DFT results

Formula & Space group & System & Functional & Result & experiment \\
\hline
rock-salt sodium chloride & Fm-3m, no. 225 & lattice parameters set to AgCl values & MACE-MPA-0 (machine-learned potential) & modulus of rigidity (Hill average) 15.56 GPa; isotropic Young's modulus in the Voigt–Reuss–Hill (VRH) scheme 38.77 GPa; elastic constant C11 53.62 GPa; elastic constant C12 11.33 GPa; elastic constant C44 12.65 GPa; Hill-averaged Poisson ratio 0.246 & unstrained NaCl (Fm-3m): shear modulus 15 GPa (300 K), Young's modulus 38.96 GPa (single crystal); unstrained NaCl (cubic, Fm-3m): C11 49.47 GPa (single crystal, 298 K), C12 12.9 GPa (298 K), C44 12.87 GPa (single crystal, 298 K); unstrained NaCl (rock salt, Fm-3m): Poisson's ratio 0.252 (295 K, Hill average of measured single-crystal constants, ultrasonic pulse) \\
CdHgSSe & P3m1, no. 156 & - & Stillinger-Weber (force field) & modulus of rigidity (Hill average) 27.85 GPa; isotropic Young's modulus in the Voigt–Reuss–Hill (VRH) scheme 72.24 GPa; elastic constant C11 99.73 GPa; elastic constant C12 42.64 GPa; elastic constant C13 36.96 GPa; elastic constant C33 101.1 GPa & - \\
nevskite (bismuth monoselenide) & - & - & r2SCAN+D4 & modulus of rigidity (Hill average) 18.40 GPa; isotropic Young's modulus in the Voigt–Reuss–Hill (VRH) scheme 47.10 GPa; elastic constant C11 79.93 GPa; elastic constant C12 28.65 GPa; elastic constant C13 24.07 GPa; elastic constant C33 35.63 GPa & - \\
Ge4Li9 & P63/mmc, no. 194 & - & PET-MAD-S 1.6 (machine-learned potential) & modulus of rigidity (Hill average) 26.79 GPa; isotropic Young's modulus in the Voigt–Reuss–Hill (VRH) scheme 62.82 GPa; elastic constant C11 69.88 GPa; elastic constant C12 24.70 GPa; elastic constant C13 -3.09 GPa; elastic constant C33 111.3 GPa & - \\